Calculated properties

Calculations on aluminum monoselenide (AlSe) (#63) with r2SCAN+D3(BJ) yield a directionally averaged hole effective mass (harmonic mean) of 0.495 m0.

With r2SCAN+rVV10, we obtain for Cd substituting for Ta in ZnTa2O6 (P42/mnm) (1 in 8) a M_tot per cell of 2.927 Bohr magnetons and a maximum local spin moment of 0.351 Bohr magnetons.

With PBEsol, we obtain for a (010) slab of Sr2PdGe2 (#12) (t_film = 8.8 Å) a workfunction of 3.05 eV.

With PET-MAD-S 1.6 (machine-learned potential), we obtain for Cd4ZnHgSe5Te (#8) an aggregate shear-wave velocity VS of 1.618 km/s and a Debye characteristic temperature from elastic data of 176.5 K.

With r²SCAN, we obtain for the neutral point defect V_P (5-fold site) in Sr2Cu4GeP3 (#115) (supercell size: 40 atoms) an avg. 1NN radial relaxation around the defect (+ outward, − inward) of 0.353 Å and a maximum atomic displacement in the host lattice of 0.363 Å.

With HSE06, we obtain for the point defect As_S in CuBSSe (#24) (on 1 of 8 sublattice sites) a calculated largest energy gap near the Fermi level of 1.423 eV, a calculated ε(lowest unoccupied) − ε(highest occupied) of 0.848 eV, a M_tot per cell of 1 Bohr magnetons and a maximum local spin moment of 0.188 Bohr magnetons.

With HSE03, we obtain for a (100) slab of Ga2AlN2As (#44) (t_film = 3.4 Å) a calculated Eg of 0.76 eV.

With EV93, we obtain for the neutral point defect V_W (next to 2 S and 4 Se) in TaW3SSe7 (#8) (supercell size: 24 atoms) (remark: doubtful: the average over energy may be far from the value at the Fermi level itself, and can even change the other way) a near-Fermi-level density of states (DOS, window half-width ≈ 0.4 eV) of 0.399 states/eV per atom.

With LDA, we obtain for a (110) slab of Mg3VRh4 (#123) (t_film = 4.3 Å) a near-Fermi-level density of states (DOS, window half-width ≈ 0.2 eV) of 0.804 states/eV per atom and a maximum local spin moment of 0.001 Bohr magnetons.

Calculations on LaBiIn2O6 (#31) with HSE06 yield a formation energy referenced to the Pnma phases of BiInO3 and LaInO3 of 5.471 meV atom⁻¹.

Calculations on Li6Sn2SiF18 (#143) with HSE06 yield an electron effective mass m* of 0.92 m0.

Calculations on the neutral point defect V_Au in ordered Mg1.5Zn0.5Au (#123) (supercell size: 24 atoms) with HSE06 yield a near-Fermi-level density of states (DOS, window half-width ≈ 0.4 eV) of 0.254 states/eV per atom.

With vdW-DF3-opt2, we obtain for a (101) slab of Ta5Rh4Pd (#123) (t_film = 11.2 Å) a near-Fermi-level density of states (DOS, window half-width ≈ 0.2 eV) of 0.857 states/eV per atom.

With PBEsol, we obtain for a (10-10) slab of AlSiO3 (#162) (t_film = 8.2 Å) a valence band maximum below the vacuum level of 5.92 eV.

With PBEsol, we obtain for a neutral Al-on-In antisite in Zr2Pd2Ag2InAl (P-4m2) (32-atom cell, from the pure elements) a formation energy E_f of -0.18 eV.

Calculations on the point defect Mn_Hf in AlB2-type hafnium diboride (#191) (on 1 of 8 sublattice sites) with HSE06 yield a substitution energy E_sub of 3.25 eV.

Calculations on Ba2SrAu3Zn6Ga3 (#42) with HSE06 (remark: doubtful: it includes the strain energy of another functional's geometry) yield a formation enthalpy of -0.42 eV per atom.

With PBEsol, we obtain for the point defect Ni_Fe (next to 4 Fe and 4 Ge) in Fe3Ge (#225) (on 1 of 24 sublattice sites) a near-Fermi-level density of states (DOS, window half-width ≈ 0.4 eV) of 0.840 states/eV per atom, a spin polarization near the Fermi level of 1.36 %, a M_tot per cell of 39.47 Bohr magnetons and a maximum local spin moment of 2.591 Bohr magnetons.

Calculations on ordered Ta0.25Nb0.75B (#221) with r²SCAN yield a ρ of 8.567 g/cm^3, an avg. NN distance rNN of 2.301 Å, an a-axis lattice constant of 4.602 Å, a mean nearest-neighbour (NN) distance of tantalum for a coordination number of 6 of 2.301 Å and a mean nearest-neighbour (NN) distance of niobium for a coordination number of 6 of 2.301 Å.

With LDA, we obtain for a (110) slab of CaYAuSn (#216) (t_film = 10.3 Å) a workfunction of 3.63 eV.

With MACE-MPA-0 (machine-learned potential), we obtain for Y3Pt2AuZn3 (P-62m) a V/N of 20.4 Å³/atom.

With WC, we obtain for ordered Cd0.5Hg0.5S0.25Te0.75 (#8) a calculated ε(lowest unoccupied) − ε(highest occupied) of 0.000 eV.

With HSE06, we obtain for the (001) surface of LaYGe3 (Cmcm) (6.0 Å film) (remark: doubtful: it includes the strain energy of another functional's geometry) a surface energy γ of 0.96 J/m2.

With vdW-DF-cx, we obtain for Hf3C2N (#164) (remark: doubtful: it includes the strain energy of another functional's geometry) a formation enthalpy of -1.51 eV per atom.

With MACE-MPA-0 (machine-learned potential), we obtain for a (010) slab of ScTeSe (#63) (t_film = 14.5 Å) a surface energy γ of 0.41 J/m2.

With PBEsol, we obtain for BaSrNiF6 (#156) a formation enthalpy of -3.13 eV per atom.

With r2SCAN+D3(BJ)-ATM, we obtain for the point defect Sb_Zn (next to 4 Te) in ordered ZnS0.2Se0.4Te0.4 (#119) (on 1 of 15 sublattice sites) a M_tot per cell of 1 Bohr magnetons and a maximum local spin moment of 0.317 Bohr magnetons.

Calculations on the neutral point defect Ti_Nb in TiNbMoGa (#99) (32-atom host supercell, chemical potentials taken from the elemental phases) with PET-OMAD-S (machine-learned potential) yield a formation energy E_f of -0.36 eV.

With HISS, we obtain for Nb6InS8 (P3) a near-Fermi-level density of states (DOS, window half-width ≈ 0.4 eV) of 0.135 states/eV per atom.

With r²SCAN, we obtain for Cs2RbCrF6 (#225) an electron effective mass m* of 2.39 m0.

With rev-vdW-DF2, we obtain for the point defect Pb_In (site 4 of 4) in In7As5Sb2 (#119) (on 1 of 14 sublattice sites) (remark: doubtful: it includes the strain energy of another functional's geometry) a substitution energy E_sub of 0.93 eV.

With r²SCAN, we obtain for a slab cut parallel to the (11-20) plane of Sr2BiI (film thickness ~10 Å, plane indexed on the ordered lattice) an electron affinity of 2.57 eV.